| Crystal | Symmetry | Functional | Heat of formation [eV per atom] |
|---|---|---|---|
| hafnium tantalum gallium carbide (Hf$_4$Ta$_2$GaC$_5$) | P6$_3$/mmc | r2SCAN | -0.92 |
| manganese iron boride (Mn$_2$Fe$_3$B$_2$) | I4$_1$/amd | r2SCAN | -0.22 |
| Ta₃WCN₃ | Pmm2 | r2SCAN | -1.02 |
| ZnCr$_4$Se$_3$S | P-31m | r2SCAN | -0.56 |
| BeGa2SnP4 | I-4 | r2SCAN | -0.41 |
| HfOS | P2$_1$3 | r2SCAN+rVV10 | -2.85 |
| Al$_2$TeO$_6$ | P4$_2$/mnm | r2SCAN | -2.38 |
| vanadium boride (V$_5$B$_6$) | Amm2 | r2SCAN | -0.89 |